Computed values

According to PBEsol on r²SCAN geometries, the nitrogen monovacancy at a (111) CTB (coherent twin boundary) centered on a cation layer in ZrN (Fm-3m) (remark: not checked against measurements; the reference site may not be converged) has a segregation energy at the site closest to the fault plane (negative = bound) of -0.006 eV.
At the r²SCAN+rVV10 level, one HF molecule in P-doped amorphous SiO2 (PSG) with eight Si atoms for every P atom (simulation cell Si<sub>32</sub>P<sub>4</sub>O<sub>74</sub>) (at one cell's bottleneck, centred 2.12 Å from the nearest atom of the undisturbed glass, closest contact H to O 1.96 Å) (remark: the glass is a bond-switching model; a lower path may be missing) shows a site-to-site jump distance across the barrier of 1.2 Å, a greatest start-to-end displacement of an atom of the glass matrix in the activated hop of 0.4 Å, an E<sub>m</sub> of that single hop from its higher-energy site (coarser settings) of 0.04 eV and an energy barrier for that single jump from its lower-energy side at coarser settings of 0.61 eV.